Calculated properties

formula & space group & system & method & remark & result \\
\hline
HfSn4TiZr4 & No. 83 & in the unit cell of HfTiZr4Ga4 & DFT (r2SCAN) & - & nearest-neighbor distance averaged over all atoms 2.747 Å; mean bond length between the Sn site and its 9 nearest neighbours 2.819 Å \\
β-BW & - & biaxially strained by +2.4% in the (001) plane, cell otherwise fixed & DFT (r2SCAN) & - & nearest-neighbor distance averaged over all atoms 2.113 Å; d_min(W–first shell) 2.354 Å; distance from tungsten to the furthest atom in its first coordination sphere 2.555 Å \\
AgCdCuGeSe2Te2 & No. 1 & uniaxial [010] strain of +2%, laterally clamped & DFT (r2SCAN) & - & nearest-neighbor distance averaged over all atoms 2.528 Å; d_min(Ag–first shell) 2.646 Å; distance from silver to the furthest atom in its first coordination sphere 2.780 Å \\
CdMgSe6Zn4 & No. 156 & uniaxial [1-100] strain of -2.25%, laterally clamped & hybrid DFT (HSE06) & - & nearest-neighbor distance averaged over all atoms 2.471 Å; d_min(Mg–first shell) 2.514 Å; distance from magnesium to the furthest atom in its first coordination sphere 2.562 Å \\
Fe4MnPd4Pt3 & No. 47 & [100]–[010] shear strain: +3% & DFT (PBEsol) & not the ground state & nearest-neighbor distance averaged over all atoms 2.629 Å; d_min(Pd–first shell) 2.611 Å; distance from palladium to the furthest atom in its first coordination sphere 2.768 Å \\
CHf4NO2 & No. 123 & in the unit cell of Ti4CO2N & DFT (r2SCAN) & - & nearest-neighbor distance averaged over all atoms 2.132 Å; mean bond length between the Hf site and its 6 nearest neighbours 2.137 Å \\
CdSn5Te6 & No. 12 & uniaxial [010] strain of +3%, laterally clamped & DFT (r2SCAN) & - & nearest-neighbor distance averaged over all atoms 3.140 Å; d_min(Te–first shell) 3.071 Å; distance from tellurium to the furthest atom in its first coordination sphere 3.247 Å \\
Hf4N8SnZr & No. 38 & uniaxial [010] strain of +2.4%, laterally clamped & DFT (r2SCAN) & - & nearest-neighbor distance averaged over all atoms 2.162 Å; d_min(Sn–first shell) 2.155 Å; distance from tin to the furthest atom in its first coordination sphere 2.419 Å \\
CaSe5Sn4 & No. 166 & [0001]–[11-20] shear strain: +1.2% & hybrid DFT (HSE06) & - & nearest-neighbor distance averaged over all atoms 2.986 Å; d_min(Ca–first shell) 2.968 Å; distance from calcium to the furthest atom in its first coordination sphere 3.003 Å \\
Co2B & P63/mmc & on the lattice of Pt2B & DFT (r2SCAN) & - & nearest-neighbor distance averaged over all atoms 2.138 Å; mean bond length between the Co site and its 3 nearest neighbours 2.138 Å \\
Ir4NbRu2Ta & No. 25 & in the unit cell of TaNbRu2Co4 & DFT (r2SCAN) & - & nearest-neighbor distance averaged over all atoms 2.607 Å; mean bond length between the Ir site and its 12 nearest neighbours 2.622 Å \\
AuBi8Pt3 & No. 148 & in the unit cell of Pt3AuSb8 & DFT (r2SCAN) & - & nearest-neighbor distance averaged over all atoms 2.696 Å; mean bond length between the Bi site and its 4 nearest neighbours 2.768 Å \\
BeTe5Zn4 & No. 82 & in the unit cell of BeCd4Te5 & DFT (PBEsol) & - & nearest-neighbor distance averaged over all atoms 2.671 Å; mean bond length between the Zn site and its 4 nearest neighbours 2.767 Å \\
C4H7BrINSe2 & No. 9 & in the unit cell of C4H7BrINS2 & hybrid DFT (HSE06) & - & nearest-neighbor distance averaged over all atoms 1.419 Å; average distance from the Se site to its first coordination shell 1.895 Å \\
Mg2O4Ti & No. 74 & in the unit cell of Mg2SiO4 & hybrid DFT (HSE06) & - & nearest-neighbor distance averaged over all atoms 1.851 Å; mean bond length between the Ti site and its 4 nearest neighbours 1.789 Å \\
STaTe3Ti & No. 156 & in the unit cell of ZrTaSTe3 & r2SCAN+D3(BJ) & - & nearest-neighbor distance averaged over all atoms 2.689 Å; mean bond length between the Ti site and its 6 nearest neighbours 2.760 Å \\